DFT results

| formula | system | functional | remark | ΔRA relative to the clean boundary [fΩ m²] | area-specific resistance [fΩ m²] | ⟨R⟩, average electron reflection probability [%] | Landauer conductance per unit area [×10¹⁵ S/m²] |
|---|---|---|---|---|---|---|---|
| H at the Σ3 (112)[1-10] symmetric tilt grain boundary (coherent twin) in bcc Mo | interstitial solute, N/A = 1.37 nm⁻² | LAK + Landauer transport | the same calculation in r2SCAN missed its lab check on pure metals' clean boundaries | 0.012 | 0.679 | 43.9 | 0.6469 |